First-principles data

Crystal & Space group & Case & Method & Remark & Result & observed \\
\hline
Ag4TeSeS4 & Cm, no. 8 & - & HSE & - & electronic DOS in a window of about ±0.4 eV centered on the Fermi energy 0.383 states/eV per atom & - \\
In4AlAs5 & I-4 & (100) surface, 14.2 Å film & r²SCAN & - & electron affinity 3.74 eV & - \\
CuGe$_2$As$_3$ & No. 44 & (010) facet, 11.8 Å film & DFT-LDA & - & calculated band gap 0.00 eV & - \\
Sc$_5$Si$_2$Bi & No. 69 & neutral silicon-on-bismuth antisite, 32-atom cell & MS-PBEl & - & electronic DOS in a window of about ±0.4 eV centered on the Fermi energy 1.065 states/eV per atom & - \\
PtNiSi & No. 129 & germanium replacing silicon, 1 in 8 & r2SCAN+SOC & - & electronic DOS in a window of about ±0.4 eV centered on the Fermi energy 0.173 states/eV per atom & - \\
Rb$_2$PoBr$_6$ & No. 87 & selenium replacing bromine (3-fold site), 1 in 24 & HSE & - & a-axis lattice constant 7.780 Å; unit-cell edge length c 11.56 Å; average distance from the dopant site to its nearest neighbor 2.696 Å; atomic volume change ΔΩ/Ω$_0$ 0.802 % & - \\
MgGdAg & No. 189 & (10-10) facet, 13.2 Å film & LDA (VWN) & not the ground state & net spin moment 2.44 Bohr magnetons per atom & - \\
Pt$_4$BiSb$_3$As$_4$ & No. 146 & - & TPSS & doubtful: it includes the strain energy of another functional's geometry & formation energy from the elements -0.40 eV atom⁻¹ & - \\
HfPtNiIn & F-43m & (110) surface, 11.3 Å film & DFT-LDA & - & electronic DOS in a window of about ±0.2 eV centered on the Fermi energy 0.596 states/eV per atom & - \\
ordered AlP$_{0.75}$As$_{0.25}$ & No. 38 & neutral phosphorus self-interstitial, 32-atom cell, from the pure elements & OFR2 & - & formation enthalpy 3.41 eV & - \\
Lu$_2$O$_2$Se & No. 194 & - & MACE-MPA-0 (machine-learned potential) & - & K$_0$ 120 GPa & - \\
RbKNaSb & No. 216 & (110) facet, 11.5 Å film & PET-OMat-S (machine-learned potential) & - & γ$_{surf}$ 0.19 J/m² & - \\
ordered In$_{0.5}$Al$_{0.5}$Se & No. 9 & (010) facet, 4.3 Å film & r²SCAN & - & electron affinity 3.34 eV & - \\
Ca$_3$Ni$_8$In & No. 160 & - & r²SCAN & doubtful: it includes the strain energy of another functional's geometry & formation energy from the elements -0.15 eV atom⁻¹ & - \\
Ti$_5$Nb$_3$CN$_7$ & No. 8 & tantalum replacing niobium (site 2 of 2), 1 in 6 & r²SCAN & - & electronic DOS in a window of about ±0.4 eV centered on the Fermi energy 0.397 states/eV per atom & - \\
Ca$_2$Au$_2$PSb & No. 156 & (11-20) facet, 6.7 Å film & rev-vdW-DF2 & - & IP 4.59 eV & - \\
FeF2 & C2/m & - & GGA-PBEsol & not the ground state & a-axis lattice constant 15.44 Å; cell length b 2.823 Å; unit-cell edge length c 5.085 Å; density 4.222 g cm⁻³; average nearest-neighbor distance 2.023 Å; conventional unit-cell parameter β 92.62 degrees & FeF2 (rutile, P42/mnm): density = 4.28 g/cm³ \\
BaPd$_2$Al$_5$ & No. 71 & (100) facet, 10.4 Å film & HSE & - & calculated band gap 0.00 eV & - \\
TaNb2Mo3 & Pmma & - & r²SCAN & - & electronic DOS in a window of about ±0.4 eV centered on the Fermi energy 0.721 states/eV per atom & - \\
ZnO & No. 156 & cadmium replacing zinc (site 6 of 6), 1 in 18 & B3PW91 & - & calculated maximum bandgap in the neighbourhood of the Fermi energy 2.524 eV; calculated electronic gap between occupied and empty levels 2.524 eV & undoped ZnO (wurtzite, P63mc): band gap = 3.37 eV \\
Ba$_2$AuSi & No. 160 & neutral barium vacancy (site 2 of 2), 28-atom cell & GGA-PBEsol & - & electronic DOS in a window of about ±0.4 eV centered on the Fermi energy 0.731 states/eV per atom & - \\
LaAgGa$_2$Al & No. 119 & (100) facet, 6.4 Å film & GGA-PBEsol & - & γ$_{surf}$ 1.35 J/m² & - \\
SrPdSi$_2$Ge & No. 5 & - & r²SCAN & - & electronic DOS in a window of about ±0.4 eV centered on the Fermi energy 0.313 states/eV per atom; SrPdSi$_3$–SrPdGe$_3$ mixing energy (I4mm endmembers as reference) 12.06 meV per atom & - \\
rhombohedral YOCl & - & bromine replacing chlorine, 1 in 8 & HSE06+D3(BJ) & - & calculated maximum bandgap in the neighbourhood of the Fermi energy 5.656 eV; calculated electronic gap between occupied and empty levels 5.656 eV & - \\